First-principles data

| Crystal | Space group | System | Functional | Remark | Result |
|---|---|---|---|---|---|
| reaction 2 Ni(acac)2(g) + 13/2 [AlH(CH3)2]2(g) → Ni2Al3(s) + 4 Al(acac)(CH3)2(g) + 6 Al(CH3)3(g) + 13/2 H2(g) | - | acac: acetylacetonate | CCSD(T) with measured sublimation enthalpies and rev-vdW-DF2's formation energy of the solid | - | reaction enthalpy at 298 K -7.95 eV |
| gaseous GeH(OMe)2 | - | name: hydridodimethoxogermanium | G0W0@ωB97X-D3(BJ)//ωB97X-D3(BJ) | not checked against measurements | binding energy of occupied level 19 (counted from the highest, with levels of like energy grouped) 31.0 eV |
| bare ruthenium (0001) substrate | - | band of the C-C stretch of CH bonded to two C (mixed with the bend of CH bonded to two C and Ru; C-C stretch of CH bonded to two C and Ru; one mode per cell) at the reacting site before the step C5H5* + H* → CpH (earlier: CpH dissociates at a bond to H), cell covering 1.0 square nanometres | r²SCAN+rVV10 | such values missed their lab check in r2SCAN+rVV10 | harmonic wavenumber 1311 cm-1; harmonic wavenumber with D in place of H 1279 cm-1 |
| monoclinic hafnium oxide | - | Hf-site Sn paired with Hf-site Sn (Sn_Hf–Sn_Hf), charge +1, spin 1/2, about C1 symmetry, nucleus: Hf with 7 O at 2.04 to 2.24 Å, 2.24 Å from the atom with the most spin | r²SCAN on HSE06 geometries | - | net spin on the atom (in its Voronoi cell) -0.012 electrons |
| hexagonal gallium nitride | - | Ga-site Sn paired with Ga-site Be (Sn_Ga–Be_Ga), energetically preferred configuration in each charge state | HSE06 hybrid DFT | not checked against measurements | change in formation energy at a hydrostatic volume change of -1.5% (charge 0) -24 meV; change in formation energy at a hydrostatic volume change of +1.5% (charge 0) 20 meV; change in formation energy at -2% biaxial strain in the (001) plane (charge 0) -53 meV; change in formation energy at +2% biaxial strain in the (001) plane (charge 0) 18 meV; change in formation energy at -1% strain under uniaxial stress along [100] in the most favourable orientation (charge 0) -10 meV; change in formation energy at +1% strain under uniaxial stress along [100] in the most favourable orientation (charge 0) 3 meV |
| tungsten (110) surface, bare before adsorption, with 4.7 × 10¹⁴ I atoms/cm² adsorbed | - | reaction I(g) → I(surface), simulation cell with a 0.85 nm² cross-section parallel to the surface | r²SCAN+rVV10 | this method missed its lab check | mean reaction energy (from zero up to this coverage) -3.76 eV |
| aqueous-phase acid hydrolysis by H3O⁺ of the Si–O linkage in titanium silicate modeled as the cluster SiF3-OTi(OH)3 | - | microsolvated by 3 extra waters, 1 mol/L etchant, associative route | r²SCAN-D4/SMD//B3LYP-D4 | this method missed its lab check; the change with temperature is unreliable; the metal has fewer neighbors than in many solids, so may react far more easily than its film; the metal may hold too few waters; forms with a further bridge, which can be much lower, were left out | log10 of the Eyring rate per bond in s⁻¹ (80 °C, 1 mol/L of etchant) 5.5; log10 of the Eyring rate per bond in s⁻¹ (160 °C, 1 mol/L of etchant) 5.0 |
| SiO2/Si0.75Ge0.25(001) strained to Si | - | Si dangling bond (backed by two Si and one Ge, a model of the Pb1 centre) with added H near the interface, in the Si0.75Ge0.25, 1.0 Å away from interface 1 | HSE06 hybrid DFT | one site in one model; a lower structure may be missing; this method missed its lab check | binding energy (positive if bound) relative to a free H atom (charge 0 before and after) 3.32 eV; binding energy (positive if bound) relative to a free H atom (Fermi level at the VBM of Si0.75Ge0.25) 3.32 eV; binding energy (positive if bound) relative to a free H atom (Fermi level at mid-gap of Si0.75Ge0.25) 3.32 eV; binding energy (positive if bound) relative to a free H atom (Fermi level at the CBM of Si0.75Ge0.25) 3.20 eV |
| Te-substituted InGaZnO4 (R3m, 11.1% of the In sublattice, 1.4×10²¹ cm⁻³) | - | Ga and Zn ordered into separate layers, periodic C1h impurity centers in the neutral charge state, lattice vectors from r2SCAN before doping, SOC off | LAK on r²SCAN geometries | not checked against measurements; another form is close in energy, and other methods may prefer it | Fermi level above the conduction band edge 0.999 eV |
| H2PO4⁻ attack on Si(OH)2F-OH in aqueous solution with Si–O bond cleavage | - | microsolvated by 3 extra waters, 1 mol/L etchant, associative route | B3LYP-D4/C-PCM | this method missed its lab check | Gibbs energy rise at 25 °C (between the two points that set ωB97M-V's barrier) 43.8 kJ/mol |
| Al2O3(1-102) (α phase, hydroxylated, terminal OH: 4.1 nm⁻², bridging OH: 4.1 nm⁻²) | - | surface Al atom (bonded to 5 O, and to Cl of the adsorbate; 1.6 Å below the adsorbate-free surface's top heavy atom) beside reacted SiCl4 (split into Cl3Si (on O) and Cl (on Al)), adsorbate coverage of 0.82 per nm² | PBEsol ΔSCF on r²SCAN+rVV10 geometries | its lab check passed, but had no case like this; its calibration, in a metal, may not carry over; other products may be lower | core-level Al 2p3/2 binding energy (from the vacuum level of the adsorbate-free surface, calibrated to one measured line) 78.96 eV |
| ligand substitution in aqueous medium according to [Mn(C2H4NO2)(H2O)4]⁺ + C2H4NO2⁻ → [Mn(C2H4NO2)2(H2O)2] + 2 H2O | - | ligand, in any protonation state: glycinate | PBE0-D3(BJ)/SMD//B3LYP-D4 with 12 explicit outer waters | the same calculation in ωB97M-V/SMD missed its lab check; the method's mean absolute error on like measurements is 3.3 log units | log10 of the binding constant at 25 °C 2.7 |
| gaseous SnH2Et | - | name: ethyldihydridotin | binary-encounter-Bethe (BEB) theory on Hartree-Fock orbitals with an ωB97M-V threshold | this method missed its lab check | peak total electron-impact ionization cross section 10.7 Å² |
| Os2Al3 | I4/mmm | free-standing [100] NW (diameter 1.34 nm), 32 atoms per unit cell, composition Al19Os13 | PBEsol on rescaled r²SCAN geometries | functionals differ widely on its moments; its moments gain little, and may vanish with more k-points | density of states at the Fermi level 0.597 states/(eV atom) |
| HCl-treated α-cristobalite SiO2(101), 4.9 single silanols and 2.5 added HCl per nm² | - | one impact of a neutral 50 eV Ar atom, incident along the normal, aimed at a point 0.1 Å from the highest Si atom, on a line that passes 1.16 Å from H 0.5 Å above the top and 0.81 Å from O 0.1 Å below the top, slab at 0 K, depths below the host's highest atom, negative above it | r²SCAN molecular dynamics | one trajectory, not a mean | gain in potential energy (at 22.9 fs) 11.24 eV; gain in potential energy (at 28.7 fs) 8.02 eV; gain in potential energy (at 75.3 fs) 28.92 eV; gain in potential energy (at 126.3 fs) 27.27 eV; gain in potential energy (at 180.5 fs) 22.58 eV; gain in potential energy (at 254.9 fs) 20.73 eV |
| amorphous In2O3 network | - | reaction In-O + H2 → In-H + H-O of one molecule with one In-O bond, site: 2.11 Å In–O bond (typical), attacked In CN 5 (O), leaving O with 4 In neighbours at 99°, 117° and 126° to the bond, end point of the reaction | r²SCAN+rVV10 | a learned potential made the glass; other bonds change too; reducing the cations instead may be far more favourable | distance from the attacked In to the leaving O 3.02 Å; distance from the attacked In to the molecule's attacking H 1.77 Å; distance from the molecule's attacking H to the transferred H 1.22 Å; distance from the leaving O to the transferred H 1.00 Å |
| amorphous In-Ga-Zn oxide (In:Ga:Zn = 1:4:1) | - | Zn atom (neighbours O at 1.88, 1.93, 2.07 and 2.08 Å; nearest metal Ga at 2.85 Å; 2.22 Å from the defect) at an O vacancy (charge +2; the missing O was bonded to 1 In, 2 Ga and 1 Zn; nearest metals Ga at 1.9 Å, Zn at 2.2 Å, In at 2.3 Å, Ga at 2.4 Å and Ga at 3.5 Å) | LAK on r²SCAN geometries | such values missed their lab check; a learned potential made the glass; includes a lasting rearrangement of the glass | quadrupole coupling C_Q of ⁶⁷Zn 37.8 MHz; field-gradient asymmetry η 0.48 |
| bare (10-10)-oriented wurtzite ZnO substrate | - | reaction Sn(NMe2)4 → Sn(NMe2)3* + NMe2* (dissociative adsorption), cell cross-section 1.34 nm² parallel to the surface | rev-vdW-DF2//r²SCAN+rVV10 | not checked against measurements; charge probably enters the slab's conduction band, so it's sensitive to the k-mesh and method | reaction energy (from the separated reactants to the product) -2.59 eV |
| decomposition of adsorbed HCN to adsorbed CH and adsorbed N on silicon-terminated TaSi2(10-12) with 7.9 preadsorbed silicon atoms per square nanometer | - | 1.53 nm² of surface per periodic cell | rev-vdW-DF2 | - | C-N distance in the transition state (breaking bond) 2.17 Å; magnitude of the transition state's imaginary frequency (rigid slab) 392 cm-1; net Bader charge on the adsorbate in the transition state -3.20 e; zero-point correction to the forward barrier -0.06 eV |
| a-InZnO (In:Zn = 2:1) | - | Zn atom (neighbours O at 1.89, 1.96 and 1.97 Å; H at 1.73 Å; nearest metal In at 2.98 Å; 1.73 Å from the defect) at interstitial H (charge -1; as H on metal; nearest metals Zn at 1.7 Å, In at 2.1 Å, In at 2.2 Å, In at 3.0 Å and In at 3.0 Å) | LAK ΔSCF on r²SCAN geometries | not checked against measurements; a learned potential made the glass; usually not the lowest form at this charge; without the cell's charged background, about 0.2 eV higher per unit of positive charge | core-level Zn 2p binding-energy shift (relative to its element's mean in the defect-free film) -0.07 eV |
| first intermediate in the aqueous cleavage of the Hf-O bond of HfF3-OSi(OH)3 (a cluster model of a silicate of Hf) by HCl | - | 3 further explicit waters, etchant at 1 mol/L, its parts already together, a path on which the metal first binds the new group; at this point: with the bond whole and a new group other than water on the metal | ωB97M-V/SMD//B3LYP-D4 | - | Hf-O Wiberg bond order (bond to the leaving group) 0.69; intrinsic atomic orbital charge on the central Hf 1.73 e; intrinsic atomic orbital charge on the leaving O -0.97 e; Hf-Cl Wiberg bond order (new bond) 0.70 |
| gaseous Fe(OAc)3 | - | name: tris(acetato)iron | ωB97M-V without VV10//ωB97X-D3(BJ) | not checked against measurements | mean static electronic polarizability 18.0 Å³ |
| CO2 on Si-terminated HfSi(210) (b < c < a setting) | - | - | detailed balance with unit sticking on r²SCAN+rVV10//rev-vdW-DF2 | the same calculation in rev-vdW-DF2 missed its lab check on binding energies | log10 of the desorption rate constant in s⁻¹ (200 °C) 0.6; log10 of the desorption rate constant in s⁻¹ (300 °C) 3.3; log10 of the desorption rate constant in s⁻¹ (400 °C) 5.2 |
| reaction N2H4* → 2 NH2* on Rh(111) precovered with 2.5 Me-amd per nm² | - | 1.57 nm² cell, Me-amd: N,N'-dimethylacetamidinate | r²SCAN+rVV10//rev-vdW-DF2 | not checked against measurements; the slab's lower magnetic state isn't used | reaction energy (each species adsorbed separately) -1.44 eV |
| bare amorphous InGaZnO4 | - | band of the antisymmetric deformation of CH3 bonded to Ga (2 modes per cell) at the reacting site after the step AlMe2* → AlMe* + Me* (earlier: AlMe3 monomer dissociates at its bond to Me), 1.2 nm² cell | r²SCAN+rVV10 | not checked against measurements; one small patch, and a learned potential made the glass; the product may have lower forms | infrared intensity (per cell, field normal to the surface) 2.0 km/mol |
| amorphous In-Ga-Zn oxide (In:Ga:Zn = 1:2:1) | - | O atom (bonded to 2 Ga and 1 Zn; to 2 Ga and 2 Zn without the defect; 2.91 Å from the defect) at an O vacancy with one H 3.3 Å away (charge -1; as H on metal; the missing O was bonded to 2 Ga and 1 Zn; the metals nearest to the vacant site are In at 1.5 Å, Ga at 1.8 Å, Zn at 2.1 Å, In at 3.2 Å and Ga at 3.3 Å) | r2SCAN meta-GGA | not checked against measurements; a learned potential made the glass; metals trap two of the electrons, and in HSE06 such forms are almost never as stable as charge +1; without the cell's charged background, about 0.2 eV higher per unit of positive charge; with the core hole its sign may differ | initial-state O 1s binding-energy shift (relative to its element's mean in the defect-free film) -0.30 eV; initial-state O 1s binding-energy shift (relative to the same atom without the defect) -0.63 eV |
| amorphous Zr2Al2O7 | - | reaction Zr-O + NH3 → Zr-NH2 + H-O of one molecule with one Zr-O bond, at one 2.03 Å bond picked for a low transition state and for a low product, with the attacked Zr bonded to 7 O, and the leaving O to 1 Al and 2 Zr at angles of 104° and 129° to the bond | transition-state theory on r²SCAN+rVV10 | not checked against measurements; a learned potential made the glass; other bonds change too; the search is unsure in glasses with a metal; the attacked bond doesn't fully break; no tunnelling or back reaction | log10 of the rate per bond in s⁻¹ (in equilibrium with the gas at 1 bar, 400 °C) -4.0; log10 of the rate per bond in s⁻¹ (in equilibrium with the gas at 1 bar, 900 °C) -0.3 |
| short-circuited TiN(111)/Pca2_1-HfO2(001)/TiN(111) heterostructure with each electrode terminated by its Ti plane | - | single-domain film with 10 cation layers, abrupt contacts to rock-salt TiN strained to the film's lattice, zero of polarization at cubic fluorite, first layer at the contact that the polarization points away from | r²SCAN+rVV10 | not checked against measurements | density of states at the Fermi level in cation plane 1 0.23 per eV per cation; density of states at the Fermi level in cation plane 2 0.010 per eV per cation; density of states at the Fermi level in cation plane 3 0.0012 per eV per cation; density of states at the Fermi level in cation plane 4 9.5e-05 per eV per cation; density of states at the Fermi level in cation plane 5 7.5e-06 per eV per cation; density of states at the Fermi level in cation plane 6 9.8e-06 per eV per cation |
| rutile GeO2 | P42/mnm | S migration by the interstitial mechanism, path: the lowest for long-range travel along one line, charge 0 | HSE06 hybrid DFT | a rival form or path lies close; not checked against measurements | migration volume (positive if pressure raises the barrier) -1.9 Å³; slope of the migration barrier with tensile biaxial strain in the (001) plane 136 meV/%; slope of the migration barrier with tensile strain under uniaxial stress along [100] 37 meV/% |
| 3C-SiC (F-43m) with Ti on 6.25% of the Si sites (3.0×10²¹ cm⁻³) | - | periodic array of neutral dopants, at the undoped r2SCAN lattice, no spin-orbit coupling | HSE06 on r²SCAN geometries | not checked against measurements | band velocity relative to the undoped band's (corrected for the array's band folding, conduction band, at the level that one electron per dopant would reach) 0.87; spectral weight kept by the unfolded band (conduction band, at the level that one electron per dopant would reach) 74 %; share of the band on Ti (conduction band, at the level that one electron per dopant would reach) 29 %; share of the band on the replaced atom before doping (conduction band, at the level that one electron per dopant would reach) 4.7 % |
| cubic yttrium oxide | - | missing O atom paired with Y-site Al (v_O–Al_Y), charge +2, C1 symmetry, atom: the defect's Al, with 4 O as neighbours | r2SCAN meta-GGA | the structure may be metastable in r2SCAN | on-site force constant (stiffest axis, with all other atoms held) 24.9 eV/Å²; on-site force constant (middle axis, with all other atoms held) 22.1 eV/Å²; on-site force constant (softest axis, with all other atoms held) 14.5 eV/Å² |
| [Ge(C3H2O4)2(H2O)2] = [Ge(C3H2O4)2(OH)(H2O)]⁻ + H⁺ in aqueous solution | - | ligand, in any protonation state: malonate | LC-ωPBE-D3(BJ)/SMD//B3LYP-D4 with no outer waters and a literature proton hydration energy | the same calculation in ωB97M-V/SMD missed its lab check; the method's mean absolute error on like measurements is 4.1 log units | pKa at 25 °C -4.0 |